When PrCdPO (R-3m, no. 166) is calculated with r2SCAN+rVV10, the K0 is 93 GPa. We ran r2SCAN meta-GGA on TiMo4 (I4/m, no. 87) and found that its E_form is -0.1 eV atom⁻¹. When the (101) surface of Cd2SiTe4 (I-42m) is calculated with r2SCAN+rVV10, the surface energy per unit area is 0.3 J/m2. When Ba7Bi3O2 (I4/mmm) is calculated with rev-vdW-DF2, the crystallographic density Dx is 6.44 g/cm^3, the ΔE vs. competing phases is 12 meV per atom and the DOS(EF) is 0.39 per eV per atom. We ran DD-RSH-CAM with spin-orbit coupling on AgGaSnS4 (I-4, no. 82) and found that its calculated VBM–CBM gap is 3.1 eV. We ran r2SCANh on GaAl2As3 (Cc, no. 9) and found that its E_form is -0.6 eV atom⁻¹. We ran HSE06+D3 on Ge3Te4 (R-3m, no. 166) (temperature: 300) and found that its HSE06-BTE ratio of four-phonon to total scattering for heat-conducting modes at T = 300 K is 7.8 % and its thermal-conductivity-weighted median phonon mean free path at 300 K from HSE06 BTE calculations is 13.7 nm. We ran r2SCAN+rVV10 on orthorhombic Y2TiO5 (Pnma) and found that its crystallographic density Dx is 4.78 g/cm^3, its ΔE vs. competing phases is -12 meV per atom and its cohesive energy of the solid is 7.27 eV atom⁻¹. We ran PBEsol+DMFT at 600 K, paramagnetic on Sr2LuRuO6 (P21/c, no. 14) (double counting: following, kelvin: 600) and found that its paramagnetic DMFT band gap is 1.3 eV, its max. long-lived local moment mz (DMFT, PM phase) is 2.41 Bohr magnetons and its largest equal-time local moment along one axis in DMFT is 2.71 Bohr magnetons. When Gd2Ni7 (R-3m, no. 166) is calculated with r2SCAN meta-GGA, the E_form is -0.3 eV atom⁻¹. When AgPbSbS3 (P21/c) is calculated with HSE06, on the structure from r2SCAN+rVV10, of the electrons alone, at long wavelengths, the birefringence at the HSE06 level is 0.172 and the n_HSE06 is 3.029. When Y4Ti3SnO14 (R-3m, no. 166) is calculated with HSE06 hybrid DFT, the volume per atom is 12 Å³/atom. We ran r2SCAN meta-GGA on Tm3Ru (Pnma) and found that its ħω_p (r²SCAN) is 1.92 eV, its ρ(300 K) for 8 nm × 8 nm wire from r2SCAN is 121.7 micro-ohm cm, its phonon-limited electrical resistivity at 77 K from the Ziman formula is 23.66 micro-ohm cm, its electron transport lifetime τtr at 300 K (Drude model, r2SCAN) is 12.0 fs, its temperature coefficient of the phonon-limited resistivity at 300 K in r2SCAN is 0.343 % per K and its resistivity anisotropy ρ_max/ρ_min (r2SCAN) is 1.53. We ran HSE06 hybrid DFT on GaGeO3 (C2/c) and found that its calculated Eg (direct) is 3.25 eV. We ran Boltzmann equation in the hybrid HSE06 on MgCdZn2Se4 (I-42m) (temperature: 300) and found that its mean phonon thermal conductivity at 300 K from Boltzmann transport with the HSE06 hybrid functional is 7.94 W m-1 K-1, its lowest principal lattice thermal conductivity (LTC) at 300 K from an HSE06 phonon BTE calculation is 7.70 W m-1 K-1, its ratio of κL along the most conductive direction to that along the least conductive at 300 K (Boltzmann transport, HSE06) is 1.05 and its average phonon linewidth as a percentage of frequency at 300 K from a BTE calculation at the HSE06 level is 0.96 %. We ran r2SCAN, with independent particles on SrGdBi (I4/mmm) and found that its thin-film extinction coefficient (k) at λ = 193 nm is 1.89 and its film n at 193 nm is 1.17.